Computed values

Compound & Space group & Method & Result \\
\hline
K3TiCl7 & Cm & r2SCAN+rVV10 & E(VB) − E(VB−1) 0.08 eV \\
NaBiS2 & R-3m & r²SCAN & cell volume per atom 23.9 A^3/atom \\
Cs3Ba2UTe6 & C2/m & r2SCAN+rVV10 & mean Bader atomic volume of cesium 42.2 Å^3; mean Bader atomic volume of barium 30.0 Å^3; mean Bader atomic volume of uranium 22.4 Å^3; mean Bader atomic volume of tellurium 54.5 Å^3 \\
Ag$_3$VSeS$_3$ & R3m, no. 160 & r2SCAN+rVV10 & E(VB) − E(VB−1) 0.00 eV \\
K$_3$SrMn$_2$Cl$_9$ & P$\bar{3}$m1, no. 164 & r2SCAN+U+rVV10 & conduction-band effective mass parallel to the ab plane 1.1 m_e; electron mass parallel to the c-axis 1.0 m_e \\
La$_3$Sc & I4/mmm, no. 139 & r²SCAN & Im ε$_{inter}$ at ħω = 3 eV 8.4; Im ε$_{inter}$ at ħω = 5 eV 3.9 \\
Sc6Mg5Tl & Cmmm & r²SCAN & V$_{zz}$(Tl) -3.05 ×10²¹ V/m²; η of the EFG at Tl 0.04 \\
CaRu4Si2 & Cmmm & r²SCAN & elastic stiffness constant C$_{11}$ 333 GPa; elastic stiffness constant C$_{12}$ 112 GPa; elastic stiffness constant C$_{13}$ 99.2 GPa; elastic stiffness constant C$_{22}$ 294 GPa; elastic stiffness constant C$_{23}$ 112 GPa; elastic stiffness constant C$_{33}$ 328 GPa \\
C$_4$H$_8$AgNO$_2$S & P2$_1$2$_1$2$_1$, no. 19 & r2SCAN+rVV10 & shortest N–H bond length 1.02 angstrom; shortest C–H bond length 1.09 angstrom; shortest C–O bond length 1.24 angstrom; shortest C–S bond length 1.80 angstrom; shortest Ag–O bond length 2.18 angstrom \\
Ba2CoTaO6 & I4/mmm & HSE & largest sphere-integrated Co moment magnitude 3.07 Bohr magnetons; largest sphere-integrated O moment magnitude 0.17 Bohr magnetons \\
YBi$_2$O$_4$Cl & P4/mmm, no. 123 & r²SCAN & magnitude of the Cl quadrupole coupling constant 1.12 MHz; highest Cl NQR frequency 0.559 MHz \\
C$_{14}$H$_{12}$CdN$_8$S$_2$ & P$\bar{1}$, no. 2 & r2SCAN+rVV10 & mean Bader atomic volume of cadmium 15.6 Å^3; mean Bader atomic volume of carbon 9.4 Å^3; mean Bader atomic volume of nitrogen 16.0 Å^3; mean Bader atomic volume of hydrogen 6.3 Å^3; mean Bader atomic volume of sulfur 30.3 Å^3 \\
ScPd2Sb & Pmmn & r²SCAN & intensity reflection coefficient at 450 nm 47 %; intensity reflection coefficient at 550 nm 49 %; intensity reflection coefficient at 633 nm 52 %; intensity reflection coefficient at 650 nm 53 % \\
Gd$_4$VO$_4$Se$_4$ & C2/m, no. 12 & r²SCAN & site-projected magnetic moment of V 0.77 Bohr magnetons \\
RbBaVS$_4$ & P2$_1$/m, no. 11 & r2SCAN+rVV10 & modulus of rigidity (G) 10.6 GPa; Young's modulus E 26.8 GPa; lateral contraction ratio ν 0.27; mass density 3.39 g/cc; bulk modulus of elasticity 17.9 GPa; universal anisotropy index A^U 1.8 \\
HfCoBC & P4/nmm, no. 129 & r²SCAN & free-carrier plasma frequency 2.99 eV; r.m.s. Fermi speed 3.92 ×10⁵ m/s; figure of merit ρ$_{0λ}$ 23.7 ×10⁻¹⁶ Ω m²; plasma frequency along the direction where it is lowest 2.87 eV; maximum Drude plasma frequency 3.22 eV; ρλ along the most favorable axis 23.4 ×10⁻¹⁶ Ω m² \\
Y$_4$GePTe$_2$ & P2/m, no. 10 & r2SCAN+rVV10 & cell volume per atom 26.5 A^3/atom \\
C$_{22}$H$_{30}$NiS$_4$ & P$\bar{1}$, no. 2 & r2SCAN+rVV10 & V$_{zz}$(Ni) -16.5 ×10²¹ V/m²; η of the EFG at Ni 0.28; magnitude of the Ni quadrupole coupling constant 64.8 MHz; highest Ni NQR frequency 32.8 MHz \\
AgSeO4 & P-1 & r²SCAN & formation energy from the elements -0.47 eV per atom \\
Ba$_2$HfTe$_4$ & P2$_1$/m, no. 11 & r2SCAN+rVV10 & average net Bader charge per Ba atom 1.44 e; average net Bader charge per Hf atom 1.71 e; average net Bader charge per Te atom -1.15 e \\
Sr$_3$Ce$_2$UN$_6$ & C2/m, no. 12 & r²SCAN & 5f-projected electron count per U site in the occupied bands 2.6; band center ε_5f − E$_F$ of occupied U states -1.65 eV; 2p-projected electron count per N site in the occupied bands 4.1; band center ε_2p − E$_F$ of occupied N states -2.70 eV \\
Ag$_2$GaAl$_2$ & R$\bar{3}$m, no. 166 & r²SCAN & shortest Ag–Al bond length 2.72 angstrom; shortest Ga–Al bond length 2.75 angstrom \\
GdFe2B2 & I4/mmm & r²SCAN & Im ε$_{inter}$ at ħω = 3 eV 14; Im ε$_{inter}$ at ħω = 5 eV 8.8 \\
Mn2RhIr6 & C2/m & r²SCAN & magnetic moment per atom 0.00 μB/atom \\
CsRbGa2As2O7 & Imm2 & r²SCAN & 2p-projected electron count per O site in the occupied bands 5.0; centre of gravity of the occupied O 2p states with respect to the top of the valence band -2.66 eV \\
La$_2$YRh$_9$ & R$\bar{3}$m, no. 166 & r²SCAN & CIELAB lightness 83; a* coordinate in CIELAB color space 1; b* 4; C* 4 \\
LaIr$_2$SnSb & P4/nmm, no. 129 & r²SCAN & intensity reflection coefficient at 450 nm 41 %; intensity reflection coefficient at 550 nm 47 %; intensity reflection coefficient at 633 nm 47 %; intensity reflection coefficient at 650 nm 49 % \\
BaGdO$_3$ & R$\bar{3}$c, no. 167 & r²SCAN & density of states at the Fermi level 0.28 per eV per atom \\
LaNpO$_2$S & P3m1, no. 156 & r2SCAN shifted to the HSE06 gap & calculated absorption threshold measured from the band-gap energy 0.03 eV; photon energy hν at the 10 per micron onset of direct absorption 2.19 eV; direct-transition absorption coefficient α(589 nm) 6.3 per μm; η$_{max}$ of an ideal 0.5 μm thick solar cell (direct transitions only) 25.6 % \\
Sc$_8$C$_5$ & C2/m, no. 12 & r²SCAN & Fermi-level DOS projected onto Sc 3d orbitals (per eV per Sc atom) 0.42; Fermi-level DOS projected onto C 2p orbitals (per eV per C atom) 0.070 \\
Ag$_3$Au$_2$Ga$_3$ & Cmcm, no. 63 & r²SCAN & Im ε$_{inter}$ at ħω = 0.5 eV 123; Im ε$_{inter}$ at ħω = 0.75 eV 95; Im ε$_{inter}$ at ħω = 1 eV 57; Im ε$_{inter}$ at ħω = 1.25 eV 41; Im ε$_{inter}$ at ħω = 1.5 eV 33; Im ε$_{inter}$ at ħω = 2 eV 20 \\
Rb2TeBr2Cl4 & I4/m & r2SCAN+rVV10 & formation energy from the elements -1.43 eV per atom \\